Simulation summary

SnGe [R3m], neutral Sn vacancy (site 5 of 7), 42-atom cell, Ge-rich by DFT (r2SCAN) → E_form 1.29 eV
MgSe2Zn [Cm], neutral Zn vacancy (V_Zn) (site 3 of 3), relative to the pure elements, supercell of 24 atoms by DFT (PBEsol) (remark: doubtful: it relaxed to a cell whose proportions differ from the given one's by over 8%) → E_form 3.54 eV
CaO6Ta2 [C2/m], neutral O self-interstitial (O_i), relative to the pure elements, supercell of 36 atoms by MACE-MPA-0 (machine-learned potential) → E_form 0.87 eV
Al2Ga3In3P8 [Pmm2], neutral Al vacancy (V_Al) (site 1 of 2), relative to the pure elements, supercell of 64 atoms by MS0 (remark: doubtful: it includes the strain energy of another functional's geometry) → E_form 5.83 eV
AlGa3Sb4 [C2221], neutral Ga vacancy (V_Ga) (site 1 of 2), relative to the pure elements, supercell of 32 atoms by DFT (r2SCAN) (remark: doubtful) → E_form 2.80 eV
CNNb2 [P-6m2], neutral C vacancy (V_C) (site 2 of 2), relative to the pure elements, supercell of 48 atoms by hybrid DFT (HSE06) (remark: doubtful: it includes the strain energy of another functional's geometry) → E_form 0.54 eV
Mg3Sc4Hf [P4/mmm], neutral Sc-on-Mg antisite (site 1 of 2), 32-atom cell, from the pure elements by hybrid DFT (HSE06) (remark: doubtful: it includes the strain energy of another functional's geometry) → E_form 0.34 eV
MnNi6Zn [P-6m2], neutral Ni vacancy (V_Ni) (site 2 of 2), relative to the pure elements, supercell of 24 atoms by MACE-MPA-0 (machine-learned potential) → E_form 1.31 eV
Cd4F6O [P42/nmc], neutral Cd vacancy (V_Cd), relative to the pure elements, supercell of 44 atoms by SevenNet-0+D3(BJ) (machine-learned potential) → E_form 5.33 eV
Hf4CuS8 [I-4m2], neutral S vacancy (4-fold site), 26-atom cell, from the pure elements by DFT (PBEsol) → E_form 3.92 eV
Pb6Se4SnTe3 [Cm], neutral antisite Te on the Se sublattice (Te_Se) (site 2 of 4), relative to the pure elements, supercell of 42 atoms by DFT (PBEsol) → E_form 0.36 eV
GeSi14Sn [R3m], neutral Si vacancy (V_Si) (site 14 of 14), relative to the pure elements, supercell of 48 atoms by DFT (PBEsol) → E_form 1.12 eV
Rb2LiAlH6 [P-3m1], neutral Al-on-Li antisite, 60-atom cell, from the pure elements by DFT (r2SCAN) → E_form 3.37 eV
AlB2Rh5Sc2 [P4/mbm], neutral antisite Rh on the Al sublattice (Rh_Al), relative to the pure elements, supercell of 40 atoms by PET-OMat-S (machine-learned potential) → E_form 3.08 eV
F6NaRb2Ru [Fm-3m], neutral F self-interstitial (F_i), relative to the pure elements, supercell of 30 atoms by DFT (r2SCAN) → E_form -1.05 eV
AlLa9Sn2 [P4/mmm], neutral antisite Al on the La sublattice (Al_La) (site 1 of 4), relative to the pure elements, supercell of 24 atoms by r²SCAN+SOC (remark: doubtful: it includes the strain energy of another functional's geometry) → E_form -0.43 eV
CoFe2Ge [P4/mmm], neutral Fe vacancy (V_Fe), relative to the pure elements, supercell of 32 atoms by DFT (PBEsol) → E_form 1.18 eV
AlCa2LaN [P4/mmm], neutral Al vacancy (V_Al), relative to the pure elements, supercell of 30 atoms by hybrid DFT (HSE06) (remark: doubtful: it includes the strain energy of another functional's geometry) → E_form 0.69 eV
Ca2Ge2NiRh [P-4m2], neutral Ca vacancy (V_Ca), relative to the pure elements, supercell of 24 atoms by DFT (r2SCAN) → E_form 2.23 eV
SrZn2InGa [I4mm], neutral Zn vacancy, 25-atom cell, from the pure elements by DFT (r2SCAN) → E_form 0.94 eV
PtSe2TaTe2 [P-3m1], neutral antisite Se on the Pt sublattice (Se_Pt), relative to the pure elements, supercell of 24 atoms by optPBE-vdW (remark: doubtful: it includes the strain energy of another functional's geometry) → E_form 1.63 eV
As5Ga3In5P3 [Pmm2], neutral As vacancy (V_As) (site 4 of 4), relative to the pure elements, supercell of 32 atoms by hybrid DFT (HSE06) (remark: doubtful: it includes the strain energy of another functional's geometry) → E_form 3.05 eV
Co6CuNi3 [Amm2], neutral Ni vacancy (V_Ni) (next to 8 Co, 2 Cu and 2 Ni), relative to the pure elements, supercell of 30 atoms by hybrid DFT (HSE06) (remark: doubtful: it includes the strain energy of another functional's geometry) → E_form 1.22 eV
Ag5Ba6Ga [C2/m], neutral Ag vacancy (V_Ag) (site 3 of 3), relative to the pure elements, supercell of 24 atoms by rev-vdW-DF2 (remark: doubtful: it includes the strain energy of another functional's geometry) → E_form 0.61 eV